Simulation summary

ordered Zr0.75Hf0.25O2 (space group Pmm2), -1.5% uniaxial strain along [100] by SevenNet-l3i5 (machine-learned potential) -> strain energy per atom 1.563 meV per atom, longitudinal stress in uniaxial tension (+) or compression (−) -2.897 GPa
Si4TaV (space group P2), +1% biaxial strain in the (001) plane by PET-MAD-S 1.6 (machine-learned potential) -> strain energy per atom 3.624 meV per atom, mean biaxial stress (tension positive) 4.186 GPa